DFT results

r2SCAN meta-GGA run on Mo3Al (Pm-3n), free-standing (100) slab, 0.19 nm thick,, 1 atomic layer, both faces Al/Mo-terminated (remark: magnetic here, unlike the bulk, perhaps spuriously; functionals differ widely on its moments) finished: density of states at the Fermi level = 0.868 states/(eV atom)
scalar-relativistic r2SCAN run on free pair of neutral iron atoms, most stable electronic state found within the spin-unrestricted approach finished: expectation value of S² (1.2 Å apart) = 0.65, expectation value of S² (1.3 Å apart) = 2.01, expectation value of S² (1.4 Å apart) = 6.04, expectation value of S² (1.5 Å apart) = 6.05, expectation value of S² (1.6 Å apart) = 6.06, expectation value of S² (1.8 Å apart) = 12.13
r2SCAN+rVV10 run on initially pristine (10-10) surface of β-Si3N4 in which 2.3 nitrogen atoms per nm² have each been exchanged for 3 Cl, surface area of 1.32 nm² per cell (remark: a rebuilt layer, which a real surface needn't reach) finished: mean Bader charge before the modification (surface Si bonded to 1 Cl of the added atoms) = 3.15 e, mean Bader charge after the modification (surface Si bonded to 1 Cl of the added atoms) = 3.17 e, mean length of the intact back bonds to N before the modification (surface Si bonded to 1 Cl of the added atoms) = 1.727 Å, mean length of the intact back bonds to N after the modification (surface Si bonded to 1 Cl of the added atoms) = 1.707 Å
DFT (PBEsol) run on cubic gallium arsenide, complex formed by a phosphorus-for-arsenic substitution and an arsenic-site vacancy, in the lowest-lying minimum on its diffusion path (remark: a rival form or path lies close; the same calculation in r2SCAN missed its lab check) finished: lowest principal value of the elastic dipole (positive if it expands the crystal) (charge +1, Fermi level at the valence band top) = -11.8 eV, middle principal value of the elastic dipole (positive if it expands the crystal) (charge +1, Fermi level at the valence band top) = -5.1 eV, highest principal value of the elastic dipole (positive if it expands the crystal) (charge +1, Fermi level at the valence band top) = -2.6 eV
RPBE run on V_O near the a-HfO2/a-In2O3 interface, 0.3 Å into the amorphous In2O3 from interface 2, total charge 0, reaction: the O vacancy + H2 → 2 H on its cations (remark: one path at one site in one model; an end point may not be fully relaxed; not checked against measurements) finished: reverse barrier = 0.49 eV
ωB97M-V//ωB97X-D3(BJ) run on unimolecular decomposition SnOI⁻ → I + SnO⁻ in vacuum (remark: not checked against measurements) finished: dissociation energy at 0 K = 3.40 eV
transition-state theory on r2SCAN+rVV10 run on hydrogenated amorphous Si network (H12Si108) in which 10% of the atoms are H, reaction Si-H + HF → Si-F + H2 of one molecule with one Si-H bond, at one representative 1.5 Å bond, attacked Si with bond lengths Si–H 1.50 Å and Si–Si 2.30, 2.30 and 2.36 Å, leaving H bonded to 1 Si (remark: not checked against measurements; a learned potential made the glass; no tunnelling or back reaction) finished: log10 of the prefactor in s⁻¹ (including the zero-point term, 25 °C) = 13.0, log10 of the rate constant in s⁻¹ (once the molecule is beside the bond, 400 °C) = 0.2, log10 of the prefactor in s⁻¹ (including the zero-point term, 400 °C) = 12.2, log10 of the rate constant in s⁻¹ (once the molecule is beside the bond, 900 °C) = 5.0, log10 of the prefactor in s⁻¹ (including the zero-point term, 900 °C) = 11.9
LAK with a full core hole on r2SCAN geometries run on In-Zn-O in the amorphous phase (In:Zn at. ratio 1:3), O atom (neighbours Zn at 1.89 Å (which has 4 O), Zn at 1.98 Å (5 O), In at 2.13 Å (6 O), In at 2.22 Å (4 O); 3.19 Å from the defect) at an O vacancy (charge 0; the missing O was bonded to 2 In and 2 Zn; nearest metals Zn at 1.5 Å, In at 1.9 Å, In at 2.4 Å, Zn at 2.6 Å and Zn at 3.0 Å), 1 eV broadening, energies calibrated against the measured ZnO peak (remark: not checked against measurements; a learned potential made the glass; it may ionize in a larger cell; includes a lasting rearrangement of the glass) finished: peak cross-section of the O K-edge absorption (1st of 2 peaks) = 0.94 Mb, peak cross-section of the O K-edge absorption (2nd of 2 peaks) = 0.38 Mb